{"formula": "amorphous InGaZnO4 of low density (5.24 g/cm³)", "case": "O atom (bonded to 1 In, 1 Ga and 2 Zn; 2.70 Å from the defect) at an O vacancy (charge +2; the missing O was bonded to 1 In, 1 Ga and 2 Zn; nearest metals In at 2.3 Å, Zn at 2.4 Å, Zn at 2.5 Å, Ga at 2.8 Å and Zn at 3.4 Å)", "xc": "DFT (r2SCAN)", "remark": "not checked against measurements; a learned potential made the glass; without the cell's charged background, about 0.2 eV higher per unit of positive charge; with the core hole its sign may differ", "O 1s binding energy shift in the initial-state approximation, relative to the O mean in the pristine film [eV]": 0.59, "initial-state O 1s core-level binding energy shift relative to the same atom in the defect-free structure [eV]": 0.37}
{"formula": "Ru + Cd system (two neutral atoms in free space)", "case": "energies in the center-of-mass system, collision at zero impact parameter, lowest state found", "xc": "scalar-relativistic ωB97M-V", "remark": "not checked against measurements", "minimum approach distance at an energy of 1000 eV [Å]": 0.700, "minimum approach distance at an energy of 3000 eV [Å]": 0.502}
{"formula": "CuAu-I ordered InGaAs₂", "case": "point defect As_In, total magnetic moment 0 μB for q = +2 and 1 μB for q = +1", "xc": "HISS", "offset ΔQ of the potential energy curve minima for charge states +2 and +1 [amu^½ Å]": 2.20, "maximum atomic displacement between charge states +2 and +1 [Å]": 0.10}
{"formula": "3C-SiC (F-43m) with Ga on 0.926% of the Si sites (4.5×10²⁰ cm⁻³)", "case": "periodic array of neutral dopants, at the undoped r2SCAN lattice, no spin-orbit coupling", "xc": "DFT (r2SCAN)", "remark": "the same calculation in HSE06 missed its lab check", "optical effective mass of holes m*_opt [m0]": 0.753, "bare plasma energy [eV]": 0.905}
{"formula": "bare monoclinic ZrO2(-111)", "case": "C atom (in C3H8N; bonded to 3 H and N) of the adsorbed product of the step Hf(NEtMe)4 → Hf(NEtMe)3* + NEtMe*, coverage 0.75 per nm²", "xc": "r2SCAN on r2SCAN+rVV10 geometries", "remark": "the product may have lower forms", "initial-state Bader charge of C (no core hole) [e]": 0.40, "atoms-in-molecules (AIM) charge on C with the core vacancy present and its charge counted [e]": -0.76, "change in adsorbate Bader electron population from the ground state to the core-hole state (overestimates electron transfer)": 0.20}
{"formula": "polar orthorhombic (Pca21) ZrO₂ with Ca on 3.12% of the cation sites and compensating vacancies on 1.56% of the O sites", "case": "coherent with the (001) plane of the polar phase at -1% biaxial strain, in its own most stable orientation, one SQS supercell (Zr₃₁CaO₆₃)", "xc": "DFT-LDA", "remark": "not checked against measurements", "shortest pseudocubic lattice parameter [Å]": 4.970, "intermediate axis length of the pseudocubic unit cell [Å]": 5.087, "longest pseudocubic lattice constant [Å]": 5.162}
{"formula": "PH₃* → PH₂* + H* on the Si-terminated CoSi₂(111) surface", "xc": "optB88-vdW//rev-vdW-DF2", "remark": "the same calculation in rev-vdW-DF2 missed its lab check", "activation barrier relative to the adsorbed reactant [eV]": 0.94, "E_TS relative to the gas-phase reactant [eV]": -0.22}
{"formula": "CH₃CNCH₃ on Al/Rh-terminated RhAl(110)", "xc": "RPBE//rev-vdW-DF2", "remark": "the same calculation in rev-vdW-DF2 missed its lab check", "E_f [CH₄(g)/NH₃(g)/H₂(g) reference] [eV]": 3.74}
{"formula": "gas-phase reaction SiH3OCH(CH3)2 → CH3CHCH2 + SiH3OH", "xc": "transition-state theory on PBE0-D3(BJ) with Lindemann falloff", "remark": "the same calculation in ωB97M-V missed its lab check on main-group rates", "log10 of the rate coefficient in s⁻¹ at 300 °C with N₂ as bath gas at 100 Pa": -8.7}
{"formula": "gaseous MoCl2(OEt)⁻", "case": "quintet, anion of: dichloro(ethoxo)molybdenum", "xc": "PBE0-D3(BJ)//ωB97X-D3(BJ)", "triplet–quintet electronic energy gap, E(triplet) − E(quintet) [eV]": 0.60}
{"formula": "gas-phase dissociative ionization e⁻ + GeMe(OH)2 → GeMe(OH) + OH⁺ + 2 e⁻", "xc": "r2SCAN-D4//ωB97X-D3(BJ)", "remark": "not checked against measurements", "thermodynamic threshold energy at 0 K [eV]": 15.84}
{"formula": "N dangling bond (backed by two Si) with added H near the interface of SiO2 on Si3N4", "case": "in the amorphous Si₃N₄, 2.9 Å away from interface 2", "xc": "HISS", "remark": "one site in one model; a lower structure may be missing; not checked against measurements", "ΔE of the passivation reaction with H₂ molecules as reference, E_F = midgap of a-Si₃N₄ (ΔE < 0 exothermic) [eV]": -1.93}